Calculated properties

crystal & space group & system & method & remark & result \\
\hline
Ge3Si & C2/m & +2% [001] uniaxial strain & DFT (LDA) & - & total energy per atom referenced to zero strain 3.682 meV per atom; uniaxial stress (tension positive) 2.740 GPa \\
Ni4Ag5Sn3 & P3m1 & - & PW91 & doubtful: the average over energy may be far from the value at the Fermi level itself, and can even change the other way & electronic DOS in a window of about ±0.4 eV centered on the Fermi energy 0.523 states/eV per atom \\